Calculations on NbW₂Se₆ in Cm with optB88-vdW (remark: doubtful: it includes the strain energy of another functional's geometry) yield a formation energy of -0.63 eV/atom.

With HSE06, we obtain for SnPbAs₂ in R3m (remark: doubtful: it includes the strain energy of another functional's geometry) a formation energy of 0.12 eV/atom.

Calculations on TiZr₂Cu in P4mm with HSE06 (remark: doubtful: it includes the strain energy of another functional's geometry) yield a formation energy of -0.02 eV/atom.

With OFR2, we obtain for TaNbW₂Ru₄Co₈ in I4mm (remark: doubtful: it includes the strain energy of another functional's geometry) a formation energy of -0.09 eV/atom.